Calculated properties

| Crystal | Space group | Theory | Result |
|---|---|---|---|
| Rh2InSn3 | Fmm2 | r2SCAN | length of lattice vector a 5.679 Å; lattice parameter b 9.199 Å; cell length c 9.035 Å; mass per unit volume 9.523 g/cc; nearest-neighbor distance averaged over all atoms 2.793 Å |
| PdY3Ba | #221 | r2SCAN | DOS within ~0.2 eV of EF 1.323 states/eV per atom; Hill-averaged shear modulus GH 21.02 GPa; Young's modulus (Voigt–Reuss–Hill average) 54.24 GPa; elastic constant C11 73.81 GPa; elastic constant C12 27.79 GPa; elastic constant C44 19.79 GPa |